Simulation summary

* a-Si3N4 (F: 4.3 nm⁻², NH: 4.3 nm⁻²), reaction N-H* + HfCp(NMe2)3 → N-Hf(C5H5)(NMe2)2* + HNMe2 (HfCp(NMe2)3 = (cyclopentadienyl)tris(dimethylamido)hafnium), 1.16 nm² surface unit cell, gas-phase pressure of 10 Pa: transition-state theory on optB88-vdW//r2SCAN+rVV10 (remark: r2SCAN+rVV10 missed its lab check on sticking probabilities; crowded by its periodic images; its edge-sharing tetrahedra may be unusually reactive; one patch of a glass that a learned potential made; other bonds change too; the slab has a lower form) log10 of the reverse rate constant in s⁻¹ at 250 °C 4.3, log10 of the reaction probability at 250 °C -5.4
* the reaction COH* → CO* + H* on Si-terminated Mo5Si3(110): harmonic transition-state theory on RPBE//rev-vdW-DF2 lg(k_fwd/s⁻¹) at 200 °C 2.8, lg(k_fwd/s⁻¹) at 300 °C 4.6, lg(k_fwd/s⁻¹) at 400 °C 5.8, log10 of the reverse rate coefficient in s⁻¹ per surface site at 300 °C, for unit coverages of the reacting species -4.2
* amorphous SiO2 with 4.1 OH per nm², reaction O-H* + Mo(PhEt)2 → O-Mo(PhEt)(PhEt·H)* (Mo(PhEt)2 = bis(ethylbenzene)molybdenum), 1.45 nm² cell, gas at 10 Pa: transition-state theory on HSE06-D3(BJ)//r2SCAN+rVV10 (remark: r2SCAN+rVV10 missed its lab check on sticking probabilities; a lower path may exist; an approximate top, which may be no true saddle; one patch of a glass that a learned potential made; the product can fall back, so it assumes a further step that takes 1 s; the slab has a lower form) log10 of the net rate per site in s⁻¹ at 150 °C, for this reaction in the absence of competing ones -4.4, log10 of the net rate per site in s⁻¹ at 250 °C, for this reaction in the absence of competing ones -6.4, log10 of the net rate per site in s⁻¹ at 350 °C, for this reaction in the absence of competing ones -7.9, log10 of the net rate per site in s⁻¹ at 450 °C, for this reaction in the absence of competing ones -8.9
* diamond cubic Si, Ti_i center, net spin moment: 3 μB for charge +1, 2 μB for charge 0: DD-r2SCAN (remark: this level is far from its measurements) generalised configuration coordinate offset ΔQ between the +1 and 0 charge states 0.66 amu^½ Å, maximum ionic displacement between the +1 and 0 charge states 0.03 Å